When ordered AgAl0.5In0.5O2 [No. 10] is calculated with HSE, the avg. NN distance at the In site (6 neighbors) is 2.150 angstrom.

We ran BLYP on ordered Sn0.1875Ge0.75Si0.0625 [No. 156] and found that its volume is 28 Å^3/atom.

We ran optB88-vdW on C4H9N5 [No. 15] (-1.5% equibiaxial strain in (001), other strain components zero) and found that its electron effective mass m* is 5.53 m_0.

When As2 Cu1 K4 Rb1 [No. 166] is calculated with HSE, the electron effective mass m* is 0.21 m_0.

When C1 O2 [No. 136] (under an applied pressure of 1.5 GPa) is calculated with PBEsol+D3(BJ) (remark: doubtful), the directionally averaged hole effective mass (harmonic mean) is 2.447 m_0.

We ran OFR2 on CH4N2Te [No. 62] (remark: doubtful) and found that its directionally averaged hole effective mass (harmonic mean) is 2.379 m_0.

We ran r²SCAN+rVV10 on SnTiSSe3 [Pm] and found that its DOS within ~0.2 eV of EF is 0.213 states/eV per atom, its Voigt–Reuss–Hill shear modulus is 17.36 GPa, its VRH-averaged elastic modulus E is 44.07 GPa and its ν (Hill average) is 0.270.

When Cu1 Ga4 Ni2 Pt1 [No. 99] is calculated with HSE, the formation energy is -0.4 eV/atom.

When Nb1 Rh5 [No. 65] is calculated with GGA-PBEsol, the formation energy is -0.4 eV/atom.

When CaAuF5 [P-1] is calculated with SevenNet-0 (machine-learned potential), the volume is 19 Å^3/atom.

We ran PET-OMat-S+D3(BJ) (machine-learned potential) on As2 In3 Sb1 [No. 157] and found that its C44 is 18.05 GPa, its ν (Hill average) is 0.308, its Vickers hardness HV from an empirical formula is 3.330 GPa, its polycrystalline P-wave velocity is 3.783 km s⁻¹, its vt (polycrystal) is 1.992 km s⁻¹ and its elastic-constant Debye temperature TD is 211.8 K.

When Al1 Ni12 Sb3 [No. 123] is calculated with r²SCAN, the crystal density is 9.365 g cm⁻³, the mean nearest-neighbour distance is 2.549 angstrom, the length of lattice vector a is 3.662 angstrom, the c-axis lattice parameter is 14.50 angstrom and the avg. NN distance at the Sb site (12 neighbors) is 2.599 angstrom.

We ran SevenNet-l3i5 (machine-learned potential) on As1 B1 Ca1 O5 [No. 152] and found that its minimum optical phonon frequency ω_min at the Γ point (imaginary modes negative) is -128.7 cm⁻¹.

We ran r²SCAN on Fe1 Li1 Lu2 O6 [No. 148] (120° spin-spiral state) and found that its maximum spin magnetic moment on a single atom is 2.373 μB and its energy relative to the FM-initialized state is -8.449 meV per Fe atom.

We ran N12 on Hf2Fe7 [C2/m] (remark: doubtful: it includes the strain energy of another functional's geometry) and found that its formation energy is -0.2 eV/atom.

When Ba1 O6 Ta4 [No. 123] is calculated with HSE, the DOS within ~0.4 eV of EF is 0.131 states/eV per atom.

When Cu1 Mn1 O5 P1 [No. 2] is calculated with MACE-MPA-0 (machine-learned potential), the minimum optical phonon frequency ω_min at the Γ point (imaginary modes negative) is 79.84 cm⁻¹.

When Au1 Cu1 In1 Ni1 [No. 93] is calculated with r²SCAN, the DOS within ~0.4 eV of EF is 0.402 states/eV per atom and the energy per atom referenced to the F-43m atomic arrangement is -1.107 meV atom⁻¹.

When S8 Sn1 Ta1 W2 [No. 156] (+3% uniaxial deformation along [11-20], cell otherwise fixed) is calculated with r²SCAN+D3(BJ), the DOS within ~0.4 eV of EF is 0.201 states/eV per atom, the strain energy per atom is 10.77 meV atom⁻¹ and the uniaxial stress σ (positive in tension) is 5.885 GPa.

We ran r²SCAN on Al4 Ir3 Pt1 [No. 10] and found that its reflectance R at λ = 589 nm is 51.12 %, its index of refraction n for 589 nm light is 2.906, its optical constant k at λ = 589 nm is 2.920, its index of refraction n for 193 nm light is 2.206 and its optical constant k at λ = 193 nm is 1.834.

We ran PET-OMat-S (machine-learned potential) on MoRu4Co3 [Cmm2] (at 1.5 GPa) and found that its volume is 13 Å^3/atom.

When WNi8 [I4/mmm] (-2.4% uniaxial strain along [100]) is calculated with N12, the volume is 11 Å^3/atom.

When Al1 K1 Se2 [No. 140] ((001) plane strained biaxially by +1.2%) is calculated with r²SCAN, the electron effective mass m* is 0.24 m_0.

We ran r²SCAN on Ga1 N1 Si1 Sr2 [No. 11] and found that its length of lattice vector a is 6.911 angstrom, its b is 4.034 angstrom, its c-axis lattice parameter is 8.766 angstrom, its crystal density is 4.115 g cm⁻³, its mean nearest-neighbour distance is 2.284 angstrom and its interaxial angle β in the conventional cell is 108.6 deg.